- Pd3PtAg3 (R-3): DFT (r2SCAN) field gradient Vzz (Pd) -1.18 ×10²¹ V/m², field gradient's asymmetry (Pd) 0.83, quadrupole coupling size (Pd) 18.8 MHz, highest NQR line (Pd) 5.10 MHz, field gradient Vzz (Ag) 2.34 ×10²¹ V/m², field gradient's asymmetry (Ag) 0.87
- Lu3BiO3 (C2/m): DFT (r2SCAN) field gradient Vzz (Bi) 9.04 ×10²¹ V/m², field gradient's asymmetry (Bi) 0.41, quadrupole coupling size (Bi) 92.3 MHz, highest NQR line (Bi) 15.2 MHz
- Rb3Sc2CrS6 (C2/m): DFT (r2SCAN) field gradient Vzz (Sc) 1.08 ×10²¹ V/m², field gradient's asymmetry (Sc) 0.05, quadrupole coupling size (Sc) 5.74 MHz, highest NQR line (Sc) 1.23 MHz, field gradient Vzz (Cr) -0.31 ×10²¹ V/m², field gradient's asymmetry (Cr) 0.63
- CHN5O3 (Cc): r2SCAN+rVV10 electron density of states mass 17 m_e, effective density of conduction states at 300 K 1.7e+21 per cm³, distance to the next conduction band 0.00 eV, hole mass 6.5 m_e, hole density of states mass 12 m_e, effective density of valence states at 300 K 9.8e+20 per cm³
- HfAu6Zn (C2/m): DFT (r2SCAN) states at the Fermi level per eV per atom of its element (Hf 5d) 0.79, states at the Fermi level per eV per atom of its element (Au 5d) 0.078, states at the Fermi level per eV per atom of its element (Zn 3d) 0.004
- CaAu6In (Amm2): DFT (r2SCAN) permittivity at 633 nm (ε1) -17, permittivity at 633 nm (ε2) 9.2
- AgAuZn2 (P4/mmm): DFT (r2SCAN) formation energy -0.14 eV per atom
- Sr2Au4Ga3Ge (P-4m2): DFT (r2SCAN) plasma frequency 4.83 eV, rms Fermi velocity 7.16 ×10⁵ m/s, resistivity times mean free path 15.6 ×10⁻¹⁶ Ω m², lowest plasma frequency 2.66 eV, highest plasma frequency 5.60 eV, resistivity times mean free path along best axis 11.4 ×10⁻¹⁶ Ω m²
- CaTiRh (P4/nmm): DFT (r2SCAN) volume 22.3 Å³ per atom
- La2PtZn (Amm2): DFT (r2SCAN) states at the Fermi level per eV per atom of its element (La 5d) 1.05, states at the Fermi level per eV per atom of its element (La 4f) 0.11, states at the Fermi level per eV per atom of its element (Pt 5d) 0.12, states at the Fermi level per eV per atom of its element (Zn 3d) 0.010
- ScHf4In5 (P4/mmm): DFT (r2SCAN) (remark: metallic, and in good metals electrons carry most of the heat) bulk over shear modulus 1.73, longitudinal sound speed 4.12 km/s, transverse sound speed 2.36 km/s, mean sound speed 2.62 km/s, Debye temperature 280 K, minimum lattice thermal conductivity 0.64 W/(m K)
- Ag2CdIn2 (C2/m): DFT (r2SCAN) electrons per atom (filled shells, In 5p) 2.4, band centre from the Fermi level (filled shells, In 5p) -3.28 eV
- LaPd10Pt2 (Fmmm): DFT (r2SCAN) unscreened plasma energy of free electrons 3.40 eV, least unscreened plasma energy over polarisations 2.89 eV, lowest plasmon 8.38 eV, plasmonic quality −ε1/ε2 at 633 nm 0.35, sunlight absorbed by an opaque piece 33 %, daylight through a 10 nm film 23 %
- C11H18O3 (P21): DFT (r2SCAN) r2SCAN gap without the coupling 4.74 eV
- Ru3IrGa4 (Pmmm): DFT (r2SCAN) absorption of a small sphere in water (400 to 700 nm) 17 μm²/μm³, absorption of a small sphere in water (700 to 1350 nm) 11 μm²/μm³
- CsNpTe2 (P63/mmc): r2SCAN+rVV10 shifted to the HSE06 gap calculated onset above band gap 0.45 eV, onset of direct absorption at 10 per μm 2.24 eV, direct absorption at 589 nm 7.0 per μm, efficiency of an ideal solar cell 0.5 μm thick by direct absorption 17.8 %
- RbCaAs (P4/nmm): r2SCAN+rVV10 electron density of states mass 0.26 m_e, effective density of conduction states at 300 K 3.4e+18 per cm³, distance to the next conduction band 0.73 eV, hole mass 3.1 m_e, hole density of states mass 7.4 m_e, effective density of valence states at 300 K 5e+20 per cm³
- AgTe2O6 (P-31m): DFT (r2SCAN) bulk modulus 77 GPa
- C7H8O3S (P212121): r2SCAN+rVV10 shifted to the HSE06 gap refractive index at long wavelengths 1.77, electronic permittivity 3.13, refractive index at 589 nm 1.81, birefringence at long wavelengths 0.159, birefringence at 589 nm 0.182, Abbe number 24
- V2Co3Ni3 (Pmmm): DFT (r2SCAN) absorption of a small sphere in water (400 to 700 nm) 7.5 μm²/μm³, absorption of a small sphere in water (700 to 1350 nm) 2.3 μm²/μm³
- Ca3Y3MnSe8 (R-3m): r2SCAN+rVV10 states at the Fermi level per eV per atom of its element (Ca 3d) 0.25, states at the Fermi level per eV per atom of its element (Y 4d) 0.62, states at the Fermi level per eV per atom of its element (Mn 3d) 0.055, states at the Fermi level per eV per atom of its element (Se 4p) 0.025
- L10 MnIr (P4/mmm): DFT (r2SCAN) bulk modulus 225 GPa
- MgSn(SO4)3 (R3c): DFT (r2SCAN) electron mass (in the ab plane) 0.52 m_e, electron mass (along c) 0.54 m_e
- ScNbMo14 (Cmmm): DFT (r2SCAN) colour CIELAB (L*) 82, colour CIELAB (a*) 2, colour CIELAB (b*) 1, colour CIELAB (C*) 2